Simulation summary

zinc-blende GaAs (F-43m), Si on As's site next to a vacancy of As, charge +1, spin 1/2, about Cs symmetry, nucleus: As with 4 Ga at 2.45 to 2.48 Å, 2.46 Å from the atom with the most spin, mean of 2 alike; PBEsol on HSE06 geometries (remark: this charge is never the stable one; the isotropic part lacks core polarization; in a test radical the isotropic part was over 25% off the all-electron value); isotropic ⁷⁵As hyperfine coupling a: 13.3 MHz; axial ⁷⁵As hyperfine coupling b (A∥ = a + 2b): 11.7 MHz